Simulation summary

amorphous HfO₂ with 6.7 OH/nm², reaction O-H* + Hf(NMe2)4 → O-Hf(NMe2)3* + HNMe2 (Hf(NMe2)4 = tetrakis(dimethylamido)hafnium) at a full inhibitor layer of CF3C2H4SH (bound by CF3C2H4SH + OH* → C3H4SF3* + H2O; 3.3 per nm²), 1.19 nm² cell, gas at 10 Pa by transition-state theory on rev-vdW-DF2//r²SCAN+rVV10 (remark: not checked against measurements; an unconfirmed saddle; one patch of a glass that a learned potential made; the separated products may be too high; with estimated vibrations) => log10 of the net rate per site in s⁻¹, ignoring competing reactions (150 °C) -11.4, log10 of the net rate per site in s⁻¹, ignoring competing reactions (250 °C) -10.8, log10 of the net rate per site in s⁻¹, ignoring competing reactions (350 °C) -10.3
Ru(0001) surface covered by a quarter monolayer of oxygen on hcp sites in a (2×2) pattern, reaction Ru(tmm)(CO)3 → Ru(tmm)(CO)2* + CO* (Ru(tmm)(CO)3 = tricarbonyl(trimethylenemethane)ruthenium) at a full inhibitor layer of (dimethylamino)trimethylsilane (bound by SiMe3(NMe2) → SiC3H9* + C2H6N*; 1.1 per nm²), less one molecule per cell,, 1.76 nm² cell, gas at 10 Pa by transition-state theory on r²SCAN+rVV10 (remark: not checked against measurements; the product can fall back, so it assumes a further step that takes 1 s; with estimated vibrations) => log10 of the net rate per site in s⁻¹, ignoring competing reactions (150 °C) 3.0, log10 of the net rate per site in s⁻¹, ignoring competing reactions (250 °C) 2.6, log10 of the net rate per site in s⁻¹, ignoring competing reactions (350 °C) 2.4
AlN(0001), with NH2 on three in four of the top Al atoms and NH3 on the rest, carrying the product of N-H* + Ru(EtCp)(NC4H4) → N-Ru(EtCp)* + pyrrole, reaction Ru(EtCp)* + H2 → RuH(EtCp)* + H* (with that H on an atom that held the fragment), 1.00 nm² cell, gas at 10 Pa by transition-state theory on rev-vdW-DF2//r²SCAN+rVV10 (remark: not checked against measurements; the polar slab has an unscreened field; the precursor's own reaction is doubtful; the product can fall back, so it assumes a further step that takes 1 s) => log10 of the net rate per site in s⁻¹, ignoring competing reactions (150 °C) -12.6, log10 of the net rate per site in s⁻¹, ignoring competing reactions (250 °C) -12.3, log10 of the net rate per site in s⁻¹, ignoring competing reactions (350 °C) -12.1, log10 of the net rate per site in s⁻¹, ignoring competing reactions (450 °C) -12.0
amorphous TiO₂ with 4.1 OH/nm², reaction O-H* + Ru(dmpd)2 → O-Ru(dmpd)* + Hdmpd (Ru(dmpd)2 = bis(2,4-dimethylpentadienyl)ruthenium), 1.46 nm² cell, gas at 10 Pa by transition-state theory on r²SCAN+rVV10 (remark: this method missed its lab check on sticking probabilities; an upper limit; one patch of a glass that a learned potential made) => log10 of the net rate per site in s⁻¹, ignoring competing reactions (150 °C) 2.0, log10 of the net rate per site in s⁻¹, ignoring competing reactions (250 °C) 2.9, log10 of the net rate per site in s⁻¹, ignoring competing reactions (350 °C) 2.4, log10 of the net rate per site in s⁻¹, ignoring competing reactions (450 °C) 1.8
clean W(110) surface, reaction WF6 → WF5* + F* at a full inhibitor layer of bis(dimethylamino)dimethylsilane (bound by SiMe2(NMe2)2 → SiC4H12N* + C2H6N*; 1.3 per nm²), less one molecule per cell,, 1.48 nm² cell, gas at 10 Pa by transition-state theory on r²SCAN+rVV10 (remark: not checked against measurements; other bonds change too; with estimated vibrations) => log10 of the net rate per site in s⁻¹, ignoring competing reactions (250 °C) 4.1, log10 of the net rate per site in s⁻¹, ignoring competing reactions (400 °C) 4.1, log10 of the net rate per site in s⁻¹, ignoring competing reactions (550 °C) 4.0
clean Cu(111) surface, reaction [C6H6N]* + Ta(NMe2)5 → NMe2* + [C6H6N]Ta(NMe2)4 (Ta(NMe2)5 = pentakis(dimethylamido)tantalum) at a full inhibitor layer of aniline (bound by aniline → C6H6N* + ½ H2; 5.4 per nm²), less one molecule per cell,, 1.48 nm² cell, gas at 10 Pa by transition-state theory on r²SCAN+rVV10 (remark: not checked against measurements; a surface atom is drawn up, over an unknown barrier; an inhibitor lifts off the surface, over an unknown barrier; from a constrained structure, not a true saddle; the products lie above the transition state; with estimated vibrations) => log10 of the net rate per site in s⁻¹, ignoring competing reactions (150 °C) -22.3, log10 of the net rate per site in s⁻¹, ignoring competing reactions (250 °C) -17.6, log10 of the net rate per site in s⁻¹, ignoring competing reactions (350 °C) -14.4
(2×1)-reconstructed Si(100) with each dimer capped by one OH and one H (OH groups all on the same side of the row), reaction Si-H* + Ru(dmbd)(CO)3 → Si-Ru(CO)3(dmbd·H)* (Ru(dmbd)(CO)3 = tricarbonyl(2,3-dimethylbutadiene)ruthenium), 1.18 nm² cell, gas at 10 Pa by transition-state theory on r²SCAN+rVV10 (remark: this method missed its lab check on sticking probabilities; the product can fall back, so it assumes a further step that takes 1 s; the saddle may be that of another motion; with estimated vibrations) => log10 of the net rate per site in s⁻¹, ignoring competing reactions (150 °C) -11.7, log10 of the net rate per site in s⁻¹, ignoring competing reactions (250 °C) -11.9, log10 of the net rate per site in s⁻¹, ignoring competing reactions (350 °C) -12.5, log10 of the net rate per site in s⁻¹, ignoring competing reactions (450 °C) -12.8
amorphous InGaZnO₄ with 6.9 OH/nm², reaction Hf(OtBu)4 → Hf(OtBu)3* + OtBu* (with one of the surface's OH pulled off it and onto the Hf in the product's settled form; Hf(OtBu)4 = tetrakis(tert-butoxo)hafnium), 2.33 nm² cell, gas at 10 Pa by transition-state theory on ωB97M-V//r²SCAN+rVV10 (remark: r2SCAN+rVV10 missed its lab check on sticking probabilities; a lower path may exist; includes a rearrangement of the surface; one patch of a glass that a learned potential made; the adsorbed molecule has a nearly broken bond; the product can fall back, so it assumes a further step that takes 1 s; the slab has a lower form; with estimated vibrations) => log10 of the net rate per site in s⁻¹, ignoring competing reactions (150 °C) -11.9, log10 of the net rate per site in s⁻¹, ignoring competing reactions (250 °C) -9.9, log10 of the net rate per site in s⁻¹, ignoring competing reactions (350 °C) -8.5, log10 of the net rate per site in s⁻¹, ignoring competing reactions (450 °C) -7.6
bare NiAl(110), reaction MoF6 → MoF5* + F*, 0.92 nm² cell, gas at 10 Pa by transition-state theory on rev-vdW-DF2//r²SCAN+rVV10 (remark: this method missed its lab check on sticking probabilities; a higher saddle may lie on the way; a lower path may exist; other bonds change too; the adsorbed molecule has a nearly broken bond) => log10 of the net rate per site in s⁻¹, ignoring competing reactions (150 °C) 4.2, log10 of the net rate per site in s⁻¹, ignoring competing reactions (250 °C) 4.0, log10 of the net rate per site in s⁻¹, ignoring competing reactions (350 °C) 3.8, log10 of the net rate per site in s⁻¹, ignoring competing reactions (450 °C) 3.4
disordered RuO₂ layer on Ru(0001), with 3.8 OH per nm² (a model of ruthenium's native oxide), reaction [C5H5N]* + Ru(tmm)(CO)3 → [C5H5N]Ru(tmm)(CO)2* + CO (Ru(tmm)(CO)3 = tricarbonyl(trimethylenemethane)ruthenium) at a full inhibitor layer of pyridine (bound by pyridine → pyridine*; 1.9 per nm²), less one molecule per cell,, 1.57 nm² cell, gas at 10 Pa by transition-state theory on r²SCAN+rVV10 (remark: not checked against measurements; a product has no bond to the surface, and might desorb; from a constrained structure, not a true saddle; one patch of a glass that a learned potential made; other bonds change too; with estimated vibrations) => log10 of the net rate per site in s⁻¹, ignoring competing reactions (150 °C) -23.3, log10 of the net rate per site in s⁻¹, ignoring competing reactions (250 °C) -18.1, log10 of the net rate per site in s⁻¹, ignoring competing reactions (350 °C) -15.3
hydroxylated monoclinic ZrO2(-111), with 4.5 bridging OH per nm², reaction C2H5O* + H2O → EtOH + OH* at a full inhibitor layer of ethanol (bound by EtOH + OH* → C2H5O* + H2O; 4.5 per nm²), 1.33 nm² cell, gas at 10 Pa by transition-state theory on rev-vdW-DF2//r²SCAN+rVV10 (remark: r2SCAN+rVV10 missed its lab check on layers' densities and losses; a lower path may exist; other bonds change too) => log10 of the net rate per site in s⁻¹, ignoring competing reactions (150 °C) 2.4, log10 of the net rate per site in s⁻¹, ignoring competing reactions (250 °C) 2.9, log10 of the net rate per site in s⁻¹, ignoring competing reactions (350 °C) 2.7, log10 of the net rate per site in s⁻¹, ignoring competing reactions (450 °C) 2.5
amorphous Al₂O₃ with 7.2 OH/nm², reaction Si3H8 → SiH(SiH3)2* + H* (with one of the surface's OH pulled off it and onto the Si in the product's settled form, so that the unit has no bond to the surface), 1.11 nm² cell, gas at 10 Pa by transition-state theory on rev-vdW-DF2//r²SCAN+rVV10 (remark: this method missed its lab check on sticking probabilities; a higher saddle may lie on the way; a product has no bond to the surface, and might desorb; includes a surface proton's move; one patch of a glass that a learned potential made; the product can fall back, so it assumes a further step that takes 1 s; the slab has a lower form; with estimated vibrations) => log10 of the net rate per site in s⁻¹, ignoring competing reactions (150 °C) -13.2, log10 of the net rate per site in s⁻¹, ignoring competing reactions (250 °C) -13.5, log10 of the net rate per site in s⁻¹, ignoring competing reactions (350 °C) -13.7, log10 of the net rate per site in s⁻¹, ignoring competing reactions (450 °C) -13.9
hydroxylated wurtzite ZnO(0001) (5.6 bridging OH/nm²), reaction O-H* + Hf(NEtMe)4 → O-Hf(NEtMe)3* + HNEtMe (Hf(NEtMe)4 = tetrakis(ethylmethylamido)hafnium), 1.08 nm² cell, gas at 10 Pa by transition-state theory on HSE06-D3(BJ)//r²SCAN+rVV10 (remark: r2SCAN+rVV10 missed its lab check on sticking probabilities; crowded by its periodic images; includes a rearrangement of the surface; other bonds change too; the polar slab has an unscreened field; with estimated vibrations) => log10 of the net rate per site in s⁻¹, ignoring competing reactions (150 °C) 4.1, log10 of the net rate per site in s⁻¹, ignoring competing reactions (250 °C) 4.1, log10 of the net rate per site in s⁻¹, ignoring competing reactions (350 °C) 4.0, log10 of the net rate per site in s⁻¹, ignoring competing reactions (450 °C) 4.0
Co(0001), with a full layer of H in fcc hollows, reaction Ru(EtCp)2 → Ru(EtCp)* + EtCp* (Ru(EtCp)2 = bis(ethylcyclopentadienyl)ruthenium), 0.84 nm² cell, gas at 10 Pa by transition-state theory on rev-vdW-DF2//r²SCAN+rVV10 (remark: this method missed its lab check on sticking probabilities; a higher saddle may lie on the way; an unconfirmed saddle; another reaction may be faster; crowded by its periodic images; the product can fall back, so it assumes a further step that takes 1 s; with estimated vibrations) => log10 of the net rate per site in s⁻¹, ignoring competing reactions (150 °C) -22.0, log10 of the net rate per site in s⁻¹, ignoring competing reactions (250 °C) -20.5, log10 of the net rate per site in s⁻¹, ignoring competing reactions (350 °C) -19.4, log10 of the net rate per site in s⁻¹, ignoring competing reactions (450 °C) -18.6
clean Mo(110) surface, reaction [C8H18O3P]* + MoO2Cl2 → Cl* + [C8H18O3P]MoO2Cl* at a full inhibitor layer of octylphosphonic acid (bound by OctPO3H2 → PC8H18O3* + ½ H2; 5.9 per nm²), 1.54 nm² cell, gas at 10 Pa by transition-state theory on optB88-vdW//r²SCAN+rVV10 (remark: not checked against measurements; a structure isn't fully relaxed; from a constrained structure, not a true saddle; its electronic state is in doubt; the final products' energy is unknown; with estimated vibrations) => log10 of the net rate per site in s⁻¹, ignoring competing reactions (250 °C) -44.2, log10 of the net rate per site in s⁻¹, ignoring competing reactions (400 °C) -34.6, log10 of the net rate per site in s⁻¹, ignoring competing reactions (550 °C) -28.5
bare cubic TaN(100), distorted, reaction [C5H14NSi]* + HfCl4 → Cl* + [C5H14NSi]HfCl3* at a full inhibitor layer of (dimethylamino)trimethylsilane (bound by SiMe3(NMe2) → SiC5H14N* + ½ H2; 1.9 per nm²), 1.54 nm² cell, gas at 10 Pa by transition-state theory on optB88-vdW//r²SCAN+rVV10 (remark: not checked against measurements; an upper limit; from a constrained structure, not a true saddle; its electronic state is in doubt; other bonds change too; the final products' energy is unknown; the ideal slab's distortion is peculiar to this cell; the true top may be higher; with estimated vibrations) => log10 of the net rate per site in s⁻¹, ignoring competing reactions (150 °C) -34.8, log10 of the net rate per site in s⁻¹, ignoring competing reactions (250 °C) -25.7, log10 of the net rate per site in s⁻¹, ignoring competing reactions (350 °C) -19.5
wurtzite CoO(0001) with 5.7 bridging OH per nm² (a model of native cobalt oxide), reaction O-H* + Mo(NtBu)2(NMe2)2 → O-Mo(NtBu)(NHtBu)(NMe2)2* (Mo(NtBu)2(NMe2)2 = bis(tert-butylimido)bis(dimethylamido)molybdenum), 1.40 nm² cell, gas at 10 Pa by transition-state theory on rev-vdW-DF2//r²SCAN+rVV10 (remark: this method missed its lab check on sticking probabilities; the product can fall back, so it assumes a further step that takes 1 s; this method nearly closes the oxide's gap; with estimated vibrations) => log10 of the net rate per site in s⁻¹, ignoring competing reactions (150 °C) 1.9, log10 of the net rate per site in s⁻¹, ignoring competing reactions (250 °C) -2.2, log10 of the net rate per site in s⁻¹, ignoring competing reactions (350 °C) -5.0, log10 of the net rate per site in s⁻¹, ignoring competing reactions (450 °C) -7.0
bare TiN(100) slab, reaction [C6H5N]H* + Y(MeCp)3 → [C6H5N]Y(MeCp)2* + MeCpH (Y(MeCp)3 = tris(methylcyclopentadienyl)yttrium) at a full inhibitor layer of aniline (bound by aniline → C6H6N* + ½ H2; 4.5 per nm²), 1.78 nm² cell, gas at 10 Pa by transition-state theory on rev-vdW-DF2//r²SCAN+rVV10 (remark: not checked against measurements; from a constrained structure, not a true saddle; the final products' energy is unknown; with estimated vibrations) => log10 of the net rate per site in s⁻¹, ignoring competing reactions (150 °C) -61.8, log10 of the net rate per site in s⁻¹, ignoring competing reactions (250 °C) -50.2, log10 of the net rate per site in s⁻¹, ignoring competing reactions (350 °C) -42.3
Si₀.₅Ge₀.₅(100) surface with each dimer's Si bearing OH and its Ge bearing H, on alternate sides of the dimer row, reaction Ge-H* + RuO4 → Ge-(RuO4·H)*, 1.22 nm² cell, gas at 10 Pa by transition-state theory on rev-vdW-DF2//r²SCAN+rVV10 (remark: this method missed its lab check on sticking probabilities; a lower, reacted state exists; an electron probably moves on adsorption; its electronic state is in doubt; one random arrangement of the alloy) => log10 of the net rate per site in s⁻¹, ignoring competing reactions (150 °C) 4.3, log10 of the net rate per site in s⁻¹, ignoring competing reactions (250 °C) 4.3, log10 of the net rate per site in s⁻¹, ignoring competing reactions (350 °C) 4.2, log10 of the net rate per site in s⁻¹, ignoring competing reactions (450 °C) 4.0
a-WO₃ with 4.1 OH/nm² (W native oxide model), reaction MoCl5 → MoCl4* + Cl* at a full inhibitor layer of ethanol (bound by EtOH + OH* → C2H5O* + H2O; 3.4 per nm²), 1.46 nm² cell, gas at 10 Pa by transition-state theory on optB88-vdW//r²SCAN+rVV10 (remark: not checked against measurements; one patch of a glass that a learned potential made; the product can fall back, so it assumes a further step that takes 1 s; with estimated vibrations) => log10 of the net rate per site in s⁻¹, ignoring competing reactions (250 °C) -2.3, log10 of the net rate per site in s⁻¹, ignoring competing reactions (400 °C) -4.8, log10 of the net rate per site in s⁻¹, ignoring competing reactions (550 °C) -6.4
bare Rh(111), reaction [C5H14NSi]* + HfCl4 → Cl* + [C5H14NSi]HfCl3* at a full inhibitor layer of (dimethylamino)trimethylsilane (bound by SiMe3(NMe2) → SiC5H14N* + ½ H2; 2.0 per nm²), 0.99 nm² cell, gas at 10 Pa by transition-state theory on r²SCAN+rVV10 (remark: not checked against measurements; r2SCAN+rVV10's magnetism here may be an artefact; the product can fall back, so it assumes a further step that takes 1 s; with estimated vibrations) => log10 of the net rate per site in s⁻¹, ignoring competing reactions (150 °C) -13.2, log10 of the net rate per site in s⁻¹, ignoring competing reactions (250 °C) -13.1, log10 of the net rate per site in s⁻¹, ignoring competing reactions (350 °C) -13.0
β-Si₃N₄(0001) slab with surface densities of 6.0 nm⁻² for Cl and 6.0 nm⁻² for NH, reaction Cl* + Hf(NMe2)4 → NMe2* + HfCl(NMe2)3 (Hf(NMe2)4 = tetrakis(dimethylamido)hafnium), 1.50 nm² cell, gas at 10 Pa by transition-state theory on ωB97M-V//r²SCAN+rVV10 (remark: r2SCAN+rVV10 missed its lab check on sticking probabilities) => log10 of the net rate per site in s⁻¹, ignoring competing reactions (150 °C) -23.1, log10 of the net rate per site in s⁻¹, ignoring competing reactions (250 °C) -19.9, log10 of the net rate per site in s⁻¹, ignoring competing reactions (350 °C) -17.8, log10 of the net rate per site in s⁻¹, ignoring competing reactions (450 °C) -16.2
bare C54-TiSi2(001), reaction C6H9* + H2 → hexyne + H* at a full inhibitor layer of 3-hexyne (bound by hexyne → C6H9* + H*; 2.6 per nm²), 1.57 nm² cell, gas at 10 Pa by transition-state theory on optB88-vdW//r²SCAN+rVV10 (remark: r2SCAN+rVV10 missed its lab check on layers' densities and losses; other bonds change too; the slab has a lower form) => log10 of the net rate per site in s⁻¹, ignoring competing reactions (150 °C) -13.3, log10 of the net rate per site in s⁻¹, ignoring competing reactions (250 °C) -9.0, log10 of the net rate per site in s⁻¹, ignoring competing reactions (350 °C) -6.1, log10 of the net rate per site in s⁻¹, ignoring competing reactions (450 °C) -4.1
hydroxylated rutile-type SnO₂(110) with 4.7 μ1-OH and 4.7 μ2-OH per nm², reaction O-H* + RuO4 → O-RuO3(OH)*, 1.29 nm² cell, gas at 10 Pa by transition-state theory on rev-vdW-DF2//r²SCAN+rVV10 (remark: this method missed its lab check on sticking probabilities; includes a surface proton's move; sensitive to the slab's thickness; the product can fall back, so it assumes a further step that takes 1 s; the product is barely a minimum) => log10 of the net rate per site in s⁻¹, ignoring competing reactions (150 °C) -22.4, log10 of the net rate per site in s⁻¹, ignoring competing reactions (250 °C) -20.6, log10 of the net rate per site in s⁻¹, ignoring competing reactions (350 °C) -19.4, log10 of the net rate per site in s⁻¹, ignoring competing reactions (450 °C) -18.5
OH-terminated a-MoO₃ (4.1 OH/nm²) as a model for molybdenum native oxide, reaction [C4H12NSi]* + Ru(tmm)(CO)3 → [C4H12NSi]Ru(tmm)(CO)2* + CO (Ru(tmm)(CO)3 = tricarbonyl(trimethylenemethane)ruthenium) at a full inhibitor layer of bis(dimethylamino)dimethylsilane (bound by SiMe2(NMe2)2 + H* → SiC4H12N* + C2H7N; 2.0 per nm²), 1.46 nm² cell, gas at 10 Pa by transition-state theory on rev-vdW-DF2//r²SCAN+rVV10 (remark: not checked against measurements; an unconfirmed saddle; one patch of a glass that a learned potential made; with estimated vibrations) => log10 of the net rate per site in s⁻¹, ignoring competing reactions (150 °C) -16.1, log10 of the net rate per site in s⁻¹, ignoring competing reactions (250 °C) -13.1, log10 of the net rate per site in s⁻¹, ignoring competing reactions (350 °C) -11.1
clean Pt(111) surface, reaction Ru(EtCp)(NC4H4) → Ru(EtCp)* + NC4H4* (Ru(EtCp)(NC4H4) = (ethylcyclopentadienyl)(pyrrolyl)ruthenium), 1.07 nm² cell, gas at 10 Pa by transition-state theory on r²SCAN+rVV10 (remark: this method missed its lab check on sticking probabilities; a lower, reacted state exists; its electronic state is in doubt; with estimated vibrations) => log10 of the net rate per site in s⁻¹, ignoring competing reactions (150 °C) 4.2, log10 of the net rate per site in s⁻¹, ignoring competing reactions (250 °C) 4.2, log10 of the net rate per site in s⁻¹, ignoring competing reactions (350 °C) 4.1, log10 of the net rate per site in s⁻¹, ignoring competing reactions (450 °C) 4.1
amorphous SiO2 with 4.1 OH per nm², reaction O-[C3H9Si]* + Co(iPr-amd)2 → O-Co(iPr-amd)* + [C3H9Si]iPr-amd (Co(iPr-amd)2 = bis(N,N'-diisopropylacetamidinato)cobalt) at a full inhibitor layer of (dimethylamino)trimethylsilane (bound by SiMe3(NMe2) + H* → SiC3H9* + C2H7N; 2.8 per nm²), 1.45 nm² cell, gas at 10 Pa by transition-state theory on r²SCAN+rVV10 (remark: not checked against measurements; a higher saddle may lie on the way; from a constrained structure, not a true saddle; its electronic state is in doubt; one patch of a glass that a learned potential made; the slab has a lower form; with estimated vibrations) => log10 of the net rate per site in s⁻¹, ignoring competing reactions (150 °C) -33.5, log10 of the net rate per site in s⁻¹, ignoring competing reactions (250 °C) -28.6, log10 of the net rate per site in s⁻¹, ignoring competing reactions (350 °C) -25.3
Ge(100)-(2×1) with H-Ge-Ge-H surface dimers (one H per dimer atom), reaction Ge-H* + Si2H6 → Ge-SiH3* + SiH4, 1.28 nm² cell, gas at 10 Pa by transition-state theory on HSE06-D3(BJ)//r²SCAN+rVV10 (remark: r2SCAN+rVV10 missed its lab check on sticking probabilities; other bonds change too; with estimated vibrations) => log10 of the net rate per site in s⁻¹, ignoring competing reactions (150 °C) -17.0, log10 of the net rate per site in s⁻¹, ignoring competing reactions (250 °C) -13.4, log10 of the net rate per site in s⁻¹, ignoring competing reactions (350 °C) -10.9, log10 of the net rate per site in s⁻¹, ignoring competing reactions (450 °C) -9.1